formula & system & theory & remark & result \\
\hline
amorphous In-Ga mixed oxide with a molar In-to-Ga ratio of 1:5 & O atom (bonded to 3 Ga; 3.66 Å from the defect) at an O vacancy (charge +2; the missing O was bonded to 1 In and 2 Ga; nearest metals Ga at 2.1 Å, In at 2.3 Å, Ga at 3.1 Å, Ga at 3.5 Å and In at 3.6 Å) & HSE06 on r2SCAN geometries & such values missed their lab check; a learned potential made the glass & quadrupole coupling C_Q of ¹⁷O -5.27 MHz \\
amorphous InGaZnO4 (cooled at 3 K/ps) & O atom (bonded to 2 In and 2 Zn; 2.77 Å from the defect) at interstitial H (charge -1; as H on metal; nearest metals Ga at 1.8 Å, In at 1.9 Å, Ga at 2.6 Å, In at 2.8 Å and Zn at 3.5 Å) & LAK on r2SCAN geometries & such values missed their lab check; a learned potential made the glass; usually not the lowest form at this charge; includes a lasting rearrangement of the glass; the sign means little, as η is near 1 & quadrupole coupling C_Q of ¹⁷O 2.95 MHz \\
amorphous Ga-Zn mixed oxide with a molar Ga-to-Zn ratio of 1:2 & O atom (bonded to 1 Ga and 3 Zn; 3.54 Å from the defect) at interstitial H (charge +1; as a hydroxyl; nearest metals Zn at 2.3 Å, Zn at 2.4 Å, Ga at 2.5 Å, Zn at 2.8 Å and Zn at 3.0 Å) & HSE06 on r2SCAN geometries & such values missed their lab check; a learned potential made the glass; the sign means little, as η is near 1 & quadrupole coupling C_Q of ¹⁷O 2.23 MHz \\
amorphous multicomponent oxide with In, Ga and Zn cations in a mole ratio of 3:1:1 & O atom (bonded to 2 In and 1 Ga; 3.90 Å from the defect) at an O vacancy (charge +2; the missing O was bonded to 2 In and 2 Zn; nearest metals Zn at 2.2 Å, In at 2.5 Å, Zn at 2.6 Å, In at 2.7 Å and Zn at 3.6 Å) & r²SCAN & such values missed their lab check; a learned potential made the glass & quadrupole coupling C_Q of ¹⁷O 6.05 MHz; field-gradient asymmetry η 0.26 \\
amorphous In-Zn mixed oxide with a molar In-to-Zn ratio of 1:5 & O atom (bonded to 1 In and 3 Zn at 1.96 to 2.10 Å), pristine, quenched model 4 & HSE06 on r2SCAN geometries & such values missed their lab check; a learned potential made the glass; the sign means little, as η is near 1 & quadrupole coupling C_Q of ¹⁷O 3.30 MHz \\
amorphous Ga-Zn mixed oxide with a molar Ga-to-Zn ratio of 5:1 & O atom (bonded to 2 Ga and 1 Zn; 3.74 Å from the defect) at an O vacancy (charge +2; the missing O was bonded to 3 Ga; nearest metals Ga at 1.8 Å, Ga at 2.4 Å, Ga at 2.6 Å, Ga at 2.9 Å and Ga at 3.3 Å) & r²SCAN & such values missed their lab check; a learned potential made the glass; includes a lasting rearrangement of the glass & quadrupole coupling C_Q of ¹⁷O 5.51 MHz; field-gradient asymmetry η 0.70 \\
amorphous multicomponent oxide with In, Ga and Zn cations in a mole ratio of 2:3:1 & O atom (bonded to 1 In and 2 Ga; 3.97 Å from the defect) at an O vacancy holding one H (charge +1; as H on metal; the missing O was bonded to 1 In, 1 Ga and 2 Zn; nearest metals Zn at 1.9 Å, Zn at 2.0 Å, Ga at 2.1 Å, In at 2.4 Å and In at 3.3 Å) & HSE06 on r2SCAN geometries & such values missed their lab check; a learned potential made the glass & quadrupole coupling C_Q of ¹⁷O 4.90 MHz \\
amorphous multicomponent oxide with In, Ga and Zn cations in a mole ratio of 3:2:1 & O atom (bonded to 2 In and 1 Zn; 3.70 Å from the defect) at interstitial H (charge -1; as H on metal; nearest metals Zn at 1.7 Å, In at 2.0 Å, Ga at 3.0 Å, In at 3.3 Å and Zn at 3.4 Å) & r²SCAN & such values missed their lab check; a learned potential made the glass; usually not the lowest form at this charge; includes a lasting rearrangement of the glass & quadrupole coupling C_Q of ¹⁷O 4.56 MHz; field-gradient asymmetry η 0.28 \\
amorphous In-Ga oxide (In:Ga = 2:1) & O atom (bonded to 4 In at 2.07 to 2.46 Å), defect-free, quenched sample 7 & r²SCAN & such values missed their lab check; a learned potential made the glass & quadrupole coupling C_Q of ¹⁷O 2.00 MHz; field-gradient asymmetry η 0.85 \\
amorphous In-Zn mixed oxide with a molar In-to-Zn ratio of 2:1 & O atom (neighbours Zn at 1.88 Å (which has 4 O), In at 2.09 Å (5 O), In at 2.13 Å (6 O); 3.49 Å from the defect) at an O vacancy (charge +2; the missing O was bonded to 3 In; nearest metals In at 2.1 Å, In at 2.5 Å, In at 2.8 Å, Zn at 3.0 Å and Zn at 3.3 Å) & LAK on r2SCAN geometries & such values missed their lab check; a learned potential made the glass; includes a lasting rearrangement of the glass & quadrupole coupling C_Q of ¹⁷O 4.77 MHz; field-gradient asymmetry η 0.36 \\
amorphous multicomponent oxide with In, Ga and Zn cations in a mole ratio of 2:1:3 & O atom (bonded to 2 In, 1 Ga and 1 Zn at 1.84 to 2.29 Å), pristine, quenched model 5 & HSE06 on r2SCAN geometries & such values missed their lab check; a learned potential made the glass & quadrupole coupling C_Q of ¹⁷O -2.37 MHz \\
amorphous In-Ga oxide (In:Ga = 1:2) & O atom (bonded to 1 In and 2 Ga; 1.99 Å from the defect) at interstitial H (charge -1; as a hydroxyl; nearest metals Ga at 2.5 Å, Ga at 2.6 Å, In at 2.7 Å, In at 3.2 Å and Ga at 3.2 Å) & LAK on r2SCAN geometries & such values missed their lab check; a learned potential made the glass; metals trap two of the electrons, and in HSE06 such forms are almost never as stable as charge +1 & quadrupole coupling C_Q of ¹⁷O -4.76 MHz \\
amorphous multicomponent oxide with In, Ga and Zn cations in a mole ratio of 5:1:3 & O atom (bonded to 2 In and 2 Zn; 3.79 Å from the defect) at an O vacancy with one H 2.4 Å away (charge -1; as H on metal; the missing O was bonded to 2 In, 1 Ga and 1 Zn; the metals nearest to the vacant site are In at 1.5 Å, In at 1.8 Å, Zn at 2.6 Å, Ga at 2.9 Å and Zn at 3.7 Å) & HSE06 on r2SCAN geometries & such values missed their lab check; a learned potential made the glass; it may ionize in a larger cell; metals trap two of the electrons, and in HSE06 such forms are almost never as stable as charge +1 & quadrupole coupling C_Q of ¹⁷O -2.54 MHz \\
amorphous Ga-Zn mixed oxide with a molar Ga-to-Zn ratio of 1:1 & O atom (bonded to 3 Zn; to 1 Ga and 2 Zn without the defect; 3.58 Å from the defect) at an O vacancy (charge +2; the missing O was bonded to 2 Ga and 1 Zn; nearest metals Zn at 1.6 Å, Ga at 2.2 Å, Ga at 2.6 Å, Zn at 3.2 Å and Ga at 3.3 Å) & r²SCAN & such values missed their lab check; a learned potential made the glass; includes a lasting rearrangement of the glass & quadrupole coupling C_Q of ¹⁷O 4.89 MHz; field-gradient asymmetry η 0.86 \\
amorphous In-Ga mixed oxide with a molar In-to-Ga ratio of 1:1 & O atom (bonded to 3 In and 1 Ga; to 3 In without the defect; 3.73 Å from the defect) at interstitial H (charge +1; as a hydroxyl; nearest metals Ga at 2.4 Å, Ga at 2.4 Å, In at 2.8 Å, In at 2.9 Å and Ga at 3.0 Å) & r²SCAN & such values missed their lab check; a learned potential made the glass; includes a lasting rearrangement of the glass; the sign means little, as η is near 1 & quadrupole coupling C_Q of ¹⁷O 2.26 MHz; field-gradient asymmetry η 0.90 \\
amorphous In-Zn mixed oxide with a molar In-to-Zn ratio of 5:1 & O atom (bonded to 4 In at 2.10 to 2.29 Å), pristine, quenched model 3 & HSE06 on r2SCAN geometries & such values missed their lab check; a learned potential made the glass & quadrupole coupling C_Q of ¹⁷O 2.75 MHz \\